{"compound": "Al2SnI6", "space_group": "No. 146", "method": "PBEsol+D3(BJ)", "remark": "doubtful: it includes the strain energy of another functional's geometry", "ΔE_f [eV per atom]": -0.83}